DFT results

| Compound | Symmetry | Case | Method | Result |
|---|---|---|---|---|
| YAgSe₂ | P3m1, #156 | - | PET-OMAD-S (machine-learned potential) | C44 9.09 GPa; ν (Hill average) 0.382; longitudinal wave speed cL in a polycrystal 3.703 km s⁻¹; polycrystalline transverse sound velocity 1.618 km s⁻¹; Debye temperature (elastic) 185.4 K |
| Ca2Pd3Si | R-3m | -1% biaxial strain in the (11-20) plane | optB88-vdW | calculated band gap 0.00 eV |
| Bi₃GaO | Pm3̄m, #221 | - | r2SCAN | softest optical mode frequency at q = 0 (negative if unstable) -51.65 cm^-1 |
| Sc₂AgSn | Fm3̄m, #225 | - | r2SCAN | electronic DOS in a window of about ±0.2 eV centered on the Fermi energy 1.017 states/eV per atom; Fermi velocity averaged over the Fermi surface 2.016 10⁵ m/s; intraband plasma frequency ωp (isotropic average) 2.483 eV; bulk resistivity × MFP, directional mean 17.81 10⁻¹⁶ Ω m² |
| ordered Ca₀.₅Sr₀.₅Au₂ | C2/m, #12 | - | PBEsol | atomic volume 23.1 Å^3/atom |
| Cs₂SiCl₅I | I4mm, #107 | - | HSE06 | calculated minimum direct band gap 3.420 eV; harmonic average of the effective mass of holes over crystal directions 1.256 m_0; GH 4.82 GPa; E_VRH 12.18 GPa; C11 18.11 GPa; C12 4.93 GPa |
| MoTaSe₄ | P6̄m2, #187 | - | HSE06+D3(BJ) | ΔEf -0.83 eV/atom |
| HfAuCu₄ | F4̄3m, #216 | - | WC | electronic DOS in a window of about ±0.2 eV centered on the Fermi energy 0.523 states/eV per atom |